DFT results

| compound | space group | functional | mixing energy relative to ZnTe and ZnS in the F-43m structure [meV per atom] |
|---|---|---|---|
| tetragonal ordered ZnTe<sub>0.5</sub>S<sub>0.5</sub> | P-4m2 | PET-MAD-S 1.6 (machine-learned potential) | 65.29 |